DFT results

## Ca2PuO5 [No. 15]
HSE06 hybrid DFT results
calculated direct gap E_g^dir: 2.97 eV

## AgNpI6 [No. 12]
HSE06 hybrid DFT results
calculated direct gap E_g^dir: 0.78 eV